| formula | symmetry | system | method | remark | result |
|---|---|---|---|---|---|
| Y5Ag2In | I4/mcm | neutral oxygen at an interstitial site, 32-atom cell, μi = μi(pure element) | BEEF-vdW | doubtful: it includes the strain energy of another functional's geometry | defect formation energy -6.23 eV |
| LaAl3O6 | C2/c | - | r²SCAN | - | E_form -3.36 eV atom⁻¹ |
| ScTe3 | Cmcm | sheet, 1-layer | LDA | - | WF 4.86 eV |
| ScFe2GeC | Cmcm | - | BLYP | - | density of states N(E) averaged over approximately EF ± 0.4 eV 0.731 states/eV per atom; DOS spin polarization near EF -34.50 %; maximum local spin moment 0.893 μ_B |
| LaIrIn2 | Cmcm | - | BEEF-vdW | doubtful: it includes the strain energy of another functional's geometry | E_form -0.55 eV atom⁻¹ |
| MgYRh | Pnma | Ag substituting for Mg, 1 in 8 | HSE06 | - | energy of substitution 0.29 eV |
| (100) HfTi2Al2 surface | P4/mbm | film thickness 7.4 Å | optB88-vdW | - | WF 4.10 eV |
| Ta4Nb3V | P4/mmm | - | PBEsol | - | density of states N(E) averaged over approximately EF ± 0.4 eV 1.400 states/eV per atom |
| CeH2P2O6 | - | La substituting for Ce in a sheet, 1 in 4 | GAM | - | computed maximum gap around the Fermi energy 0.632 eV; computed HOMO-LUMO energy gap ΔEHL 0.000 eV |
| BaRuIrGe2 | I-4m2 | - | PBEsol | - | E_form -0.56 eV atom⁻¹ |
| Cu2Cr3SbSe8 | R-3m | - | r2SCAN+rVV10 | - | density of states N(E) averaged over approximately EF ± 0.4 eV 0.286 states/eV per atom; DOS spin polarization near EF 15.02 %; maximum local spin moment 3.004 μ_B |
| (001) AuAl8 surface | I4/mmm | film thickness 8.0 Å | LDA | doubtful: it includes the strain energy of another functional's geometry | E_surf 1.12 J/m2 |
| BaSrCuSi2O7 | P21 | - | r²SCAN | doubtful | hole effective mass (harmonic mean over directions) 2.304 mₑ |
| Nb2WCN2 | P-6m2 | fluorine on the nitrogen site, 1/8 substitution | HSE06 | - | density of states N(E) averaged over approximately EF ± 0.4 eV 0.225 states/eV per atom |
| CsAuSe3 | C2/c | (001) surface, 10.6 Å film | HSE06 | - | computed minimum vertical band gap 2.529 eV |
| (11-20) NaPdO6I surface | P312 | film thickness 5.1 Å | r²SCAN | - | ionization potential 7.13 eV |